Simulation summary

crystal, space group, system, functional, remark, result
wurtzite gallium(III) nitride, P6_3mc, "magnesium-calcium pair (Mg_Ga–Ca_Ga), charge -1, spin 1/2, about Cs symmetry, nucleus: N with 2 Ga at 1.93 Å, 1 Mg at 2.09 Å and 1 Ca at 2.23 Å, with the most spin", r2SCAN on HSE06 geometries, -, quadrupole coupling eQVzz/h of ¹⁴N 4.16 MHz; net spin on the atom (in its Voronoi cell) 0.736 electrons
iridium, Fm-3m, "copper impurity atom on the (111) facet, Cu adsorbed at a terrace fcc site, one atom every 8.1 Å along the step direction, unreconstructed stepped (332) surface with 12.5 Å wide terraces separated by close-packed, {111}-microfaceted B steps", PBEsol, -, height above the unrelaxed terrace 1.85 Å; shortest Cu-Ir distance 2.49 Å
monoclinic gallia, -, "tin-beryllium pair (Sn_Ga–Be_Ga), charge 0, on the Ga site with 4 O at 1.84 to 1.87 Å and the Ga site with 6 O at 1.94 to 2.08 Å, atom: Sn with 6 O at 2.02 to 2.12 Å, part of the defect", PBEsol ΔSCF on r2SCAN geometries, "such values missed their lab check, which had only other elements", core-level Sn 3d binding-energy shift (relative to Sn on Ga's site at charge +1) -0.41 eV
Ni(111) (clean surface), -, "ordered monolayer of the phosphonic acid C6H7O3P (R-PO(OH)2 → RPO3* + H2, R = phenyl), surface density 3.21 molecules per nm², 1 in each cell", r2SCAN+rVV10 on rev-vdW-DF2 geometries, not checked against measurements; uncertain by about 0.2 μB, change in the ferromagnetic slab's spin moment on coating 0.3 μB per molecule
monoclinic ZrO2, P21/c, "F on O's site next to Nb on Zr's site, in its lowest form at each charge", DD-r2SCAN, not checked against measurements, transition level above valence band (+1/0) 4.45 eV; pressure coefficient of the transition level's height above the valence band (+1/0) 29 meV/GPa; pressure coefficient of the transition level's depth below the conduction band (+1/0) -27 meV/GPa
F-covered bixbyite Y2O3(111) with 3.1 F atoms per nm², -, "reaction YH2* + F* → Y vacancy + YH2F(g) at a top Y atom (originally bonded to 3 O and 3 F), cell area 1.94 nm²", RPBE//r2SCAN+rVV10, not checked against measurements, desorption energy of the etch product 6.38 eV
"(OH + H)/Ge(100)-(2×1) (one pair per dimer, all OH on one side of the row)", -, "O atom (in HO4Ru; bonded to Ru) of reacted RuO4 (turned into HO4Ru (with H from the slab, on Ge)), areal coverage of 0.78 per square nanometer", HSE06 ΔSCF on r2SCAN+rVV10 geometries, "not checked against measurements; other products may be lower; less sure, as electrons probably drifted into a level that the hole pulls down", core-level O 1s binding-energy shift (relative to O bonded to Ru in gaseous RuO4) -4.23 eV
β-Si3N4(0001) (clean surface), -, "etch step *NH2 + *NH → *N + NH3(g) (NH3 forming from NH2 and a neighbouring NH; once the site has reacted with 3 HBr), in-plane cell area of 1.50 nm²", r2SCAN+rVV10, "not checked against measurements; the surface is metastable, as it has a lower form", desorption energy of the gaseous product 2.11 eV
reaction [Ge(OH)5]⁻ + C6H6O3 ⇌ [Ge(C6H5O3)(OH)4]⁻ + H2O in aqueous solution, -, "ligand, in any protonation state: maltolate", r2SCAN-D4/SMD//B3LYP-D4 with no outer waters, "not checked against measurements, and ωB97M-V/SMD's mean absolute error on binding constants is 9.3 log units", log10 of the equilibrium constant at 25 °C 3.6
zinc-blende indium(III) phosphide, F-43m, "chlorine incorporated on the phosphorus sublattice, q = 0, Cl displaced into an interstitial–vacancy-like geometry, n_def = 1 × 10²⁰ cm⁻³", PBEsol (partly with r2SCAN force constants) + T-matrix and Boltzmann transport, "the same calculation in r2SCAN missed its lab check; rough, as an atom is too loosely held to be harmonic", mean phonon-defect scattering rate from the mass change alone (0.5 THz) 9e-05 ns⁻¹; mean phonon-defect scattering rate from the mass change alone (1 THz) 0.0020 ns⁻¹; mean phonon-defect scattering rate from the mass change alone (1.5 THz) 0.023 ns⁻¹; mean phonon-defect scattering rate from the mass change alone (2 THz) 0.070 ns⁻¹; mean phonon-defect scattering rate from the mass change alone (3 THz) 0.0085 ns⁻¹
S adatom on a freestanding InSe monolayer, -, -, rev-vdW-DF2, not checked against measurements, binding energy of the free neutral atom to the sheet (positive if bound) 2.06 eV
V_O–H pair near the monoclinic HfO2(001)/amorphous SiO2 heterointerface, -, "defect depth 0.2 Å from interface 1, host m-HfO2", r²SCAN, one site in one model; shallow levels aren't counted; the passivant doesn't stay bonded at the defect; the defect moves or rebonds away from this site; includes a wider rearrangement of the stack; its depth differs with its charge, stable charge with the Fermi level at the VBM of monoclinic HfO2 3 e; stable charge with the Fermi level at the CBM of monoclinic HfO2 -1 e